Calculated properties

cubic Au5Ca in F-43m | r2SCAN meta-GGA | DOS near EF (about ±0.2 eV) 0.308 states/eV per atom